Simulation summary

When BaCaCuZn4Ge3 (P-4m2, No. 115) (superlattice period 2 + 2) is calculated with HSE06, the calculated electronic band gap is 0.0 eV.
We ran TM on tetragonal HfW<sub>2</sub>N (P4/nmm) (remark: doubtful: it includes the strain energy of another functional's geometry) and found that its formation energy from the elements is -0.9 eV atom⁻¹.
When cubic FeCo<sub>2</sub>Zn (Fm-3m) is calculated with r2SCAN-L, the net magnetization is 1.2 μB per atom.
When U2SOTe2 (P21/m) (2 + 2 superlattice) is calculated with SevenNet-l3i5 (machine-learned potential), the cell volume per atom is 24 Å^3/atom.